1. IrRhPt4Al8 (space group P2/m): optB88-vdW (remark: doubtful: it includes the strain energy of another functional's geometry) energy of mixing from RhPt2Al4 and IrPt2Al4 in the R-3m structure 0.498 meV/atom